PBEsol ΔSCF on r2SCAN+rVV10 geometries gives a surface Al atom (bonded to 3 N, and to Cl of the adsorbate; 0.1 Å below the adsorbate-free surface's top heavy atom; one of 2 alike) beside intact adsorbed Si2Cl6 on clean (101̄0) surface of AlN (coverage 1.08 per nm²) (remark: its lab check passed, but had no case like this; its calibration, in a metal, may not carry over; at best metastable, as a reacted form is lower) a core-level Al 2p3/2 binding energy (from the vacuum level of the adsorbate-free surface, calibrated to one measured line) of 78.13 eV.

PBEsol ΔSCF on r2SCAN+rVV10 geometries predicts that an Al atom (in AlCl; bonded to Cl, and to 3 O of the surface) of the adsorbed product of the step O-H* + O-AlCl2* → (O)2AlCl* + HCl (earlier: AlCl3 monomer binds at O-H and loses Cl as HCl) on (101)-oriented α-cristobalite SiO₂ with a single-silanol surface concentration of 4.9 × 10¹⁴ cm⁻² (coverage 0.61 per nm²) (remark: its lab check passed, but had no case like this; its calibration, in a metal, may not carry over; the product may have lower forms) has a core-level Al 2p3/2 binding energy (from the vacuum level of the adsorbate-free surface, calibrated to one measured line) of 80.61 eV.

r2SCAN ΔSCF on r2SCAN+rVV10 geometries gives a surface Al atom (bonded to 3 O, and to N of the adsorbate; 0.3 Å above the adsorbate-free surface's top heavy atom) beside intact adsorbed HNEt2 on bare α-Al2O3(0001) (coverage 0.73 per nm²) (remark: its calibration, in a metal, may not carry over) a core-level Al 2p3/2 binding energy (from the vacuum level of the adsorbate-free surface, calibrated to one measured line) of 78.18 eV.

r2SCAN ΔSCF on r2SCAN+rVV10 geometries gives a surface Al atom (bonded to 6 Al, and to Cl and Ti of the adsorbate; 0.3 Å above the adsorbate-free surface's top heavy atom) beside the adsorbed product of the step TiCl4 → TiCl3* + Cl* on Al(111) (clean surface) (coverage 0.91 per nm²) (remark: its lab check passed, but had no case like this; the product may have lower forms) a core-level Al 2p3/2 binding energy (from the Fermi level, calibrated to one measured line) of 73.12 eV, a core-level Al 2p3/2 binding-energy shift (relative to the substrate's own line) of 0.47 eV, an initial-state part of the Al 2p3/2 shift (relative to the substrate's own line) of 0.51 eV and a final-state (screening) part of the Al 2p3/2 shift (relative to the substrate's own line) of -0.04 eV.

HSE06 ΔSCF on r2SCAN+rVV10 geometries gives an Al atom (in CH2AlCl; bonded to C and Cl, and to C of the surface) of reacted AlMe2Cl (split into CH2AlCl (on C), CH3 (on C) and H (on C)) on clean diamond(100) in the symmetric-dimer (2×1) structure (coverage 0.99 per nm²) (remark: its lab check passed, but had no case like this; its calibration, in a metal, may not carry over; other products may be lower) a core-level Al 2p3/2 binding energy (from the vacuum level of the adsorbate-free surface, calibrated to one measured line) of 79.84 eV.

HSE06 ΔSCF on r2SCAN+rVV10 geometries gives an Al atom (in C4H10AlO; bonded to O and C, and to 2 O of the surface) of reacted AlMe2(OiPr) (split into C4H10AlO (on Cu and O) and CH3 (on O)) on clean (111) surface of Cu₂O (coverage 0.81 per nm²) (remark: its lab check passed, but had no case like this; another termination may be more stable; the surface is metastable, as it has a lower form; includes a rearrangement of the slab; its calibration, in a metal, may not carry over; other products may be lower) a core-level Al 2p3/2 binding energy (from the vacuum level of the adsorbate-free surface, calibrated to one measured line) of 78.42 eV.

PBEsol ΔSCF on r2SCAN+rVV10 geometries gives an Al atom (in CH3AlCl; bonded to C and Cl, and to N and Ti of the surface) of the adsorbed product of the step AlMe2Cl → AlMeCl* + Me* on clean (100) surface of TiN (coverage 0.86 per nm²) (remark: its lab check passed, but had no case like this; the program warned about the relaxation's electronic state; its calibration, in a metal, may not carry over; the product may have lower forms) a core-level Al 2p3/2 binding energy (from the Fermi level, calibrated to one measured line) of 72.95 eV.

PBEsol ΔSCF on r2SCAN+rVV10 geometries predicts that an Al atom (bonded to 3 C, and to O of the surface) of intact adsorbed AlEt3 on β-Si₃N₄(0001) surface with 6.0 OH and 6.0 NH groups per nm² (coverage 0.67 per nm²) (remark: its lab check passed, but had no case like this; the surface is metastable, as it has a lower form; its calibration, in a metal, may not carry over) has a core-level Al 2p3/2 binding energy (from the vacuum level of the adsorbate-free surface, calibrated to one measured line) of 77.43 eV.

HSE06 ΔSCF on r2SCAN+rVV10 geometries gives an Al atom (bonded to 3 C, and to As of the surface) of intact adsorbed AlMe3 on clean (110) surface of GaAs (coverage 0.74 per nm²) (remark: its lab check passed, but had no case like this; its calibration, in a metal, may not carry over) a core-level Al 2p3/2 binding energy (from the vacuum level of the adsorbate-free surface, calibrated to one measured line) of 78.13 eV.